LAK on r²SCAN geometries predicts that an H on metal at an O vacancy holding one H (charge -1; with two electrons trapped on metals) in low-density non-crystalline InGaZnO₄ (mass density 5.24 g/cm³) (remark: such values missed their lab check, which had only other elements; a learned potential made the glass; some sites may ionize in a larger cell; some sites include a lasting rearrangement of the glass; most sites are probably less stable than at charge +1) has a mean magnitude of the ²H quadrupolar coupling constant C_Q over 24 sites of 0.071 MHz, a smallest absolute ²H quadrupole coupling constant C_Q among 24 sites of 0.042 MHz, a ²H C_Q magnitude (max. of 24 sites) of 0.098 MHz, a 1σ spread in the magnitude of C_Q(²H) across 24 sites of 0.015 MHz, a size of the quadrupole coupling C_Q of ²H (mean over the 4 sites where it's bonded to 1 Ga) of 0.081 MHz and a size of the quadrupole coupling C_Q of ²H (mean over the 9 sites where it's bonded to 1 Ga and 1 Zn) of 0.073 MHz.